Formula  Symmetry  System  Functional  Remark  Result
Si3N4/GaN (polar faces)  -  N atom (bonded to 3 Si at 1.68 to 1.81 Å; 2.8 Å from the defect's centre; 5.1 Å into the amorphous Si3N4 from the interface at the Ga face (0001) of GaN) at an N dangling bond (backed by two Si) (charge -1; 3.2 Å into the amorphous Si3N4 from the interface at the Ga face (0001) of GaN) in a stack  PBEsol ΔSCF on HSE06 geometries  atoms' shifts narrowly missed their lab check; one small model of the interface; the defect has rebonded away from its first site; includes this model's interface dipole  N 1s CLS vs. the mean BE in the defect-free GaN interior -0.21 eV; initial-state (IS) core-level shift ΔEIS of N 1s, with the mean binding energy inside the defect-free GaN taken as zero -0.96 eV; N 1s core-level shift due to final-state screening, measured from the interior average of the GaN with the defect absent 0.75 eV
hexagonal La2O3(0001) hydroxylated to 10.0 OH groups per nm²  -  band of the O-H stretch of weakly hydrogen-bonded OH bonded to Hf and two La (one mode per cell) at the reacting site after the step O-H* + O-HfCl3* → (O)2HfCl2* + HCl (earlier: HfCl4 binds at O-H and loses Cl as HCl), cell covering 1.2 square nanometres  rev-vdW-DF2  such values missed their lab check in r2SCAN+rVV10; one of several forms of this termination; the product may have lower forms  harmonic vibrational frequency 3546 cm-1
Si-H oxidation in Si(SiH3)2(OH)-H by H2O2 with HF in water (Si cluster model)  -  3 more H2O in the explicit shell, preassociated etchant at 1 mol/L, alternative to the lowest route, oxidation via several elementary steps  r²SCAN-D4/SMD//B3LYP-D4  this method missed its lab check  overall free-energy barrier ΔG‡ (25 °C, largest climb from the reactants or any earlier minimum) 66.8 kJ mol⁻¹
a-InGaZnO (In:Ga:Zn = 4:1:1)  -  O atom (bonded to 2 In and 1 Ga; 3.40 Å from the defect) at an O vacancy holding one H (charge +1; as H on metal; the missing O was bonded to 2 In, 1 Ga and 1 Zn; nearest metals Ga at 1.6 Å, Zn at 2.1 Å, In at 2.4 Å, In at 2.5 Å and Ga at 3.2 Å)  LAK on r²SCAN geometries  such values missed their lab check; a learned potential made the glass  ¹⁷O quadrupolar coupling constant C_Q 5.26 MHz
5-atom W cluster on bare C54-TiSi2(001)  -  -  r²SCAN+rVV10  the thin slab distorts; the surface is metastable, as it has a lower form; this method missed its lab check; reactions weren't searched for, so a lower one may exist  ΔE (surface-bond-breaking vs lowest-energy intact configuration) -3.41 eV
TaSi2  P6222, hexagonal  point defect Cd_Si  PBEsol on r²SCAN geometries  not checked against measurements  heat of solution of cadmium (references: bulk Cd and bulk Si) 2.18 eV
hydroxylated wurtzite-structure ZnO(10-10) slab with 3.0 on-top OH, 3.0 bridging OH and 3.0 H2O per nm²  -  reaction O-H* + Ti(OiPr)4 → O-Ti(OiPr)3* + iPrOH (first ligand exchange), cell cross-section 1.34 nm² parallel to the surface  r²SCAN+rVV10  -  zero-point correction to E_ads before reaction 0.01 eV; ZPE contribution to the overall reaction energy, with reactants and products both at infinite separation 0.00 eV
amorphous In-Ga-Zn oxide (In:Ga:Zn = 10:1:1)  -  In atom (bonded to 6 O; 3.70 Å from the defect) at interstitial H (charge -1; as a hydroxyl; nearest metals Zn at 2.5 Å, In at 2.6 Å, In at 2.8 Å, In at 2.9 Å and In at 3.3 Å)  r2SCAN meta-GGA  such values missed their lab check, which had only other elements; a learned potential made the glass; it may ionize in a larger cell; metals trap two of the electrons, and in HSE06 such forms are almost never as stable as charge +1  C_Q (e²qQ/h) of ¹¹⁵In -140 MHz; ηQ 0.23
hydrogen transfer from adsorbed hfac to the Rh(100) surface to form CF3C(O)CC(CF3)O* + H*  -  hfac: hexafluoroacetylacetonate  harmonic transition-state theory on rev-vdW-DF2  this method missed its lab check on barriers  log10 k_fwd (s⁻¹) at 200 °C 8.5; log10 k_fwd (s⁻¹) at 300 °C 9.4; log10 k_fwd (s⁻¹) at 400 °C 9.9; log10 kb (s⁻¹ per site, unit coverages) at 300 °C 5.5
Ga2O3 in the amorphous phase  -  O atom (bonded to 3 Ga at 1.85 to 1.88 Å) (the lower in coupling of 2 such), sample 8, generated by quenching, no defect introduced  r²SCAN with semicore states  such values missed their lab check; a learned potential made the glass  ¹⁷O quadrupolar coupling constant C_Q 4.91 MHz
the gas-phase protolysis Ni(acac)2 + HI → Ni(acac)I + Hacac  -  Hacac: acetylacetone (enol), acac: acetylacetonate  transition-state theory with Eckart tunneling on PW6B95-D3(BJ)//ωB97X-D3(BJ) (ωB97X-V for some structures)  the same calculation in ωB97M-V missed its lab check on rates; a ground state's spin is unsure; overstated, as the saddle lies below the reactants  log10 k at 100 °C (high-pressure limit, k in cm³ molecule⁻¹ s⁻¹) -12.4; log10 k at 200 °C (high-pressure limit, k in cm³ molecule⁻¹ s⁻¹) -12.5; log10 k at 300 °C (high-pressure limit, k in cm³ molecule⁻¹ s⁻¹) -12.6; log10 k at 400 °C (high-pressure limit, k in cm³ molecule⁻¹ s⁻¹) -12.7
bare rutile SnO2(110)  -  ordered monolayer of the phosphonic acid C10H6F17O3P (R-PO(OH)2 → RPO3H* + H*, R = 1H,1H,2H,2H-perfluorodecyl, H* on a surface anion), packing density 3.11 molecules/nm², 2 per supercell  rev-vdW-DF2  this kind of calculation missed its lab check; sensitive to the slab's thickness; a proton has passed between the heads, so the equation gives their average form  ML thickness (top atom of uncoated substrate to top atom of film, leaving out H) 13.5 angstrom
interstitial H2O (molecular or as 2 OH) in low-density amorphous InGaZnO4 (ρ = 5.53 g/cm³)  -  at a site beside a void where it rests at charge 0 as two hydroxyls, with O bonded to Zn at 1.96 Å, Zn at 2.00 Å, Zn at 2.02 Å, and O bonded to Zn at 2.00 Å, In at 2.11 Å  HSE06 (relaxed in HSE06)  a learned potential made the glass; not checked against measurements, and a related check on crystals missed; one site in one model; includes a lasting rearrangement of the glass  reaction energy for dissociation of the molecule into two hydroxyls -1.18 eV
RuCp2 adsorbed on α-cristobalite SiO2(101) with 4.9 NH2 per nm²  -  molecular adsorption, coverage 0.61 nm⁻²  r²SCAN+rVV10  the surface is metastable, as it has a lower form  shortest adsorbate-surface Ru(ads)···H(surf) contact (non-bonded) 3.04 angstrom; largest Ru-C bond length change, adsorbed minus free molecule 0.017 angstrom
gas-phase reaction of NbBr5 with (CH3)2NNH2 to form Nb(CH3N(CH3)NH)Br4 by proton transfer and HBr elimination  -  -  transition-state theory with Eckart tunneling on r²SCAN-D4//ωB97X-D3(BJ)  the same calculation in ωB97M-V missed its lab check on rates; overstated, as the saddle lies below the reactants  log10 k at 100 °C (high-pressure limit, k in cm³ molecule⁻¹ s⁻¹) -13.9; log10 k at 200 °C (high-pressure limit, k in cm³ molecule⁻¹ s⁻¹) -14.3; log10 k at 300 °C (high-pressure limit, k in cm³ molecule⁻¹ s⁻¹) -14.5; log10 k at 400 °C (high-pressure limit, k in cm³ molecule⁻¹ s⁻¹) -14.6
O vacancy decorated with 2 H atoms in the interfacial region of SiO2 on the polar faces of GaN  -  SiO2/GaN interface #1 (Ga-polar, (0001)), 0.7 Å on the amorphous SiO2 side  HSE06 hybrid DFT  one site in one model; shallow levels aren't counted; the passivant doesn't stay bonded at the defect  q(EF = E_VBM), GaN 4 e; stable charge state at the CBM of GaN 0.00 e
cubic TiSrO3  Pm-3m, cubic  point defect Pt_Sr  DD-RSH-CAM  this charge state isn't settled  nearest-neighbour Pt–O distance, charge state +6 1.95 angstrom; displacement of Pt from the lattice site in charge state +6 0.90 angstrom; nearest-neighbour Pt–O distance, charge state +5 1.92 angstrom; displacement of Pt from the lattice site in charge state +5 0.98 angstrom; nearest-neighbour Pt–O distance, charge state +2 1.87 angstrom; displacement of Pt from the lattice site in charge state +2 1.06 angstrom
a-InGaZnO (In:Ga:Zn = 1:3:6)  -  Ga atom (bonded to 5 O; 3.68 Å from the defect) at interstitial H (charge +1; as a hydroxyl; nearest metals Ga at 2.4 Å, Ga at 2.5 Å, Zn at 2.8 Å, In at 3.4 Å and Zn at 3.5 Å)  HSE06 on r²SCAN geometries  such values missed their lab check; a learned potential made the glass  ⁷¹Ga QCC (C_Q) 27.5 MHz
4-atom Bi cluster adsorbed on Si(111) whose top Si atoms each carry one CH3  -  lowest-energy structure found, unreacted with the surface  r²SCAN+rVV10  this method missed its lab check  Eb = [n E_adatom/slab − E_cluster/slab − (n − 1) E_slab]/n 1.91 eV; E_detach (one atom to an isolated adatom) 3.32 eV; per-atom atomization energy of the supported cluster, to free atoms and the bare surface 2.07 eV; energy required to break up into separate 2- and 2-atom clusters on the surface 3.27 eV
α-Al2O3  -  O_i–Ga_Al pair, q = -1, S = 1/2, approximately C1 symmetry  HSE06 hybrid DFT  this charge is never the stable one  total spin population on the Al atoms -0.02 electrons; total spin population on the Ga atoms 0.00 electrons; total spin population on the O atoms 1.02 electrons
zinc-blende SiGe  F-43m, cubic  O_i–V_Si pair, ordered compound, not a random alloy, M_tot(q = -1) = 1 μB, M_tot(q = -2) = 0 μB  HISS  the same atoms are lower as another defect; such values missed their lab check  photoluminescence linewidth at 0 K for recombination of a valence-band hole with the defect in charge state -2 0.12 eV
4H-SiC  -  Mg_Si–B_Si pair, 4H polytype, charge -1, spin 1, on the quasi-cubic site of Si and the quasi-cubic site of Si, about C1 symmetry, nucleus: C with 1 B at 1.78 Å and 3 Si at 1.88 to 1.90 Å, 2.63 Å from the atom with the most spin  r²SCAN on HSE06 geometries  the ground state is unsure; in a test radical the isotropic part was over 25% off the all-electron value  A_iso(¹³C) 31.9 MHz; axial component b of the carbon-13 hyperfine tensor (A∥ = a + 2b) 4.96 MHz
a-InGaZnO (In:Ga:Zn = 1:1:4)  -  In atom (neighbours O at 2.03, 2.15, 2.19 and 2.25 Å; H at 1.78 Å; nearest metal Zn at 3.00 Å; 1.78 Å from the defect) at an O vacancy holding two H (charge 0; as two H on metals; the missing O was bonded to 1 In, 1 Ga and 2 Zn; nearest metals Ga at 1.8 Å, Zn at 2.1 Å, In at 2.4 Å, Zn at 2.6 Å and Ga at 3.3 Å)  LAK ΔSCF on r²SCAN geometries  not checked against measurements; a learned potential made the glass  In 3d chemical shift in binding energy, referenced to the average of all In sites in the defect-free film 0.12 eV
amorphous In-Zn-O with In:Zn = 1:2  -  O atom (bonded to 2 In and 2 Zn; 3.26 Å from the defect) at interstitial H (charge -1; as a hydroxyl; nearest metals Zn at 2.5 Å, Zn at 2.7 Å, In at 2.8 Å, Zn at 2.8 Å and In at 3.1 Å)  LAK on r²SCAN geometries  such values missed their lab check; a learned potential made the glass; it may ionize in a larger cell; metals trap two of the electrons, and in HSE06 such forms are almost never as stable as charge +1; includes a lasting rearrangement of the glass  ¹⁷O quadrupolar coupling constant C_Q -1.84 MHz
surface dissociation step CH3CNCH* + * → CH2CNCH* + H* on Co/Si-terminated CoSi2(110)  -  -  r²SCAN+rVV10//rev-vdW-DF2  not checked against measurements  ΔEr (each adsorbed species calculated separately) 0.24 eV
Ti on W's site in free-standing monolayer WS2 (2H) under 2% biaxial compression  -  -  rev-vdW-DF2  not checked against measurements  E^f[D^0] with hcp Ti and bcc W as reservoirs -0.06 eV
amorphous Ga-Zn-O with Ga:Zn = 1:1  -  O atom (bonded to 2 Ga and 1 Zn at 1.83 to 2.02 Å), sample 7, generated by quenching, no defect introduced  LAK on r²SCAN geometries  such values missed their lab check; a learned potential made the glass  ¹⁷O quadrupolar coupling constant C_Q 2.55 MHz
Ge-O bond breaking by F⁻(aq) in GeO modeled as a Ge(OH)-OGeOH cluster  -  associative pathway, 3 additional explicit waters, etchant concentration 1 mol/L  ωB97M-V/SMD//B3LYP-D4  this method missed its lab check  relative Gibbs energy of the pre-reactive complex (25 °C, separated reactants as zero) 24.2 kJ mol⁻¹; ΔG of the first intermediate (adduct) vs. separated reactants at 25 °C 11.1 kJ mol⁻¹; relative Gibbs energy of TS2 (2 H transfers, 25 °C, separated reactants = 0) 28.8 kJ mol⁻¹; Gibbs energy ΔG of the 2nd intermediate (addition complex) relative to the infinitely separated reactants at 25 °C 15.4 kJ mol⁻¹; G(TS3, 2 H transfers) − ΣG(isolated reactants) at 25 °C 25.2 kJ mol⁻¹; ΔG(INT3, adduct) vs. separated reactants at 25 °C 4.0 kJ mol⁻¹
amorphous Hf2Si2O5N2  -  reaction Si-O + NH3 → Si-NH2 + H-O of one molecule with one Si-O bond, at one 1.61 Å bond picked for a low transition state, with the attacked Si bonded to 3 O and 1 N, and the leaving O to 1 Si and 1 Hf at an angle of 166° to the bond, before the molecule comes  r²SCAN+rVV10  a learned potential made the glass  atoms-in-molecules (AIM) charge on the Si undergoing attack 3.22 e; QTAIM charge of the leaving O atom -1.49 e
the gas-phase protolysis TiI4 + CH3CH2OH → Ti(CH3CH2O)I3 + HI  -  -  ωB97X-D3(BJ)  -  S(TS) − S(separated reactants) at 298 K and 1 bar on the singlet spin surface -155.2 J/(mol K); ZPE contribution to ΔH‡ relative to the separated reactants on the singlet surface -13.5 kJ mol⁻¹
the reaction Ru(cymene)(tmm)* → Ru(CH2C(CH)CH2)(cymene)* + H* on Ru(0001) precovered with 7.5 O per nm²  -  1.59 nm² cell, cymene: p-cymene, tmm: trimethylenemethane  r²SCAN+rVV10//rev-vdW-DF2  the same calculation in rev-vdW-DF2 missed its lab check on clean surfaces' barriers; any barrier to entering the layer is left out  transition-state level on the energy profile, with the gas-phase reactant as zero -1.44 eV
t-phase ZrO2 (P42/nmc) doped with 6.25% La (cation-site basis) and 3.12% Cl (anion-site basis)  -  unstressed, disorder represented by a single Zr30La2O62Cl2 quasirandom cell  HSE06 hybrid DFT  not checked against measurements; the tetragonal cell is distorted, and is tetragonal only on average  mean high-frequency relative permittivity 4.66